crystal & theory & remark & result \\
\hline
Mg0.125Zn0.875O/Mg0.25Cd0.125Zn0.625O on GaN(10−10) & HSE06 + SOC & this method failed a lab check: barrier for holes & valence band offset ΔEv (positive if lower in Mg0.25Cd0.125Zn0.625O) 0.118 eV \\
BaGeO3/KNbO3 on KNbO3(001) & a dielectric-dependent hybrid + SOC & - & valence band offset ΔEv (positive if lower in KNbO3) 0.147 eV; calculated bandgap of BaGeO3 1.70 eV; calculated bandgap of KNbO3 2.89 eV \\
AlxGa1−xN (x = 0.125)/AlxGa1−xN (x = 0.75) heterojunction on AlN(0001) & HSE06 + SOC & this method failed a lab check: barrier for holes & valence band offset ΔEv (positive if lower in Al0.75Ga0.25N) 0.645 eV \\
Al0.1875Ga0.8125N/In0.125Al0.3125Ga0.5625N on Al0.1875Ga0.8125N(0001) & HSE06 + SOC & this method failed a lab check: barrier for holes & valence band offset ΔEv (positive if lower in In0.125Al0.3125Ga0.5625N) -0.119 eV \\
β-Al1.5In0.5O3/β-Al0.25In0.5Ga1.25O3 on β-Ga2O3(010) & a dielectric-dependent hybrid + SOC & this method failed a lab check: barrier for holes & valence band offset ΔEv (positive if lower in β-Al0.25In0.5Ga1.25O3) -0.382 eV \\
magnesium sulfide/gallium arsenide heterojunction on Ge(110) & HSE06 + SOC & - & valence band offset ΔEv (positive if lower in GaAs) -2.69 eV; calculated bandgap of MgS 4.53 eV; calculated bandgap of GaAs 1.31 eV \\
indium phosphide/MgS1−xTex (x = 0.1875) heterojunction on InP(110) & HSE06 + SOC & - & valence band offset ΔEv (positive if lower in MgS0.8125Te0.1875) 0.820 eV; calculated bandgap of InP 1.38 eV; calculated bandgap of MgS0.8125Te0.1875 3.04 eV \\
Al0.4375Ga0.5625As/Ge0.875Sn0.125 on Ge(110) & HSE06 + SOC & - & valence band offset ΔEv (positive if lower in Ge0.875Sn0.125) -1.14 eV; calculated bandgap of Al0.4375Ga0.5625As 1.92 eV; calculated bandgap of Ge0.875Sn0.125 0.266 eV \\
Al0.1875Ga0.8125N/Al0.5625Ga0.4375N on Al0.1875Ga0.8125N(10−10) & HSE06 + SOC & this method failed a lab check: barrier for holes & valence band offset ΔEv (positive if lower in Al0.5625Ga0.4375N) 0.241 eV \\
MgxZn1−xO (x = 0.375)/zinc oxide heterojunction on ZnO(0001) & HSE06 + SOC & this method failed a lab check: barrier for holes & valence band offset ΔEv (positive if lower in ZnO) -0.334 eV \\
InxGa1−xN (x = 0.3125)/In0.0625Al0.125Ga0.8125N heterojunction on ZnO(10−10) & HSE06 + SOC & this method failed a lab check: barrier for holes & valence band offset ΔEv (positive if lower in In0.0625Al0.125Ga0.8125N) 0.285 eV \\
zinc oxide/MgxZn1−xO (x = 0.3125) heterojunction on ZnO(10−10) & HSE06 + SOC & this method failed a lab check: barrier for holes & valence band offset ΔEv (positive if lower in Mg0.3125Zn0.6875O) 0.304 eV \\
β-AlGaO3/β-Al0.5Ga1.5O3 on β-Al1.5Ga0.5O3(−201) & a dielectric-dependent hybrid + SOC & this method failed a lab check: barrier for holes & valence band offset ΔEv (positive if lower in β-Al0.5Ga1.5O3) -0.176 eV \\
CdxMg1−xS (x = 0.3125)/In0.0625Al0.4375Ga0.5As heterojunction on Ge(110) & HSE06 + SOC & - & valence band offset ΔEv (positive if lower in In0.0625Al0.4375Ga0.5As) -2.00 eV; calculated bandgap of Cd0.3125Mg0.6875S 3.52 eV; calculated bandgap of In0.0625Al0.4375Ga0.5As 1.85 eV \\
BiAl0.5Lu0.5O3/KNbO3 on K0.5Na0.5SbO3(001) & a dielectric-dependent hybrid + SOC & - & valence band offset ΔEv (positive if lower in KNbO3) 0.426 eV; calculated bandgap of BiAl0.5Lu0.5O3 3.41 eV; calculated bandgap of KNbO3 2.99 eV \\
bismuth scandate/potassium tantalate heterojunction on KTaO3(001) & a dielectric-dependent hybrid + SOC & - & valence band offset ΔEv (positive if lower in KTaO3) 0.837 eV; calculated bandgap of BiScO3 3.52 eV; calculated bandgap of KTaO3 3.77 eV \\